DFT results

Compound, System, Theory, Remark, Ru 3d5/2 binding energy shift relative to the substrate peak [eV]
bare (110) face of RuAl, "surface Ru atom (bonded to 6 Al and 4 Ru, and to C and O of the adsorbate; level with the adsorbate-free surface's top heavy atom) beside intact adsorbed hexafluoroacetylacetone (enol), 1.00 nm⁻² coverage", PBEsol ΔSCF on r2SCAN+rVV10 geometries, "its lab check passed, but had no case like this", 0.37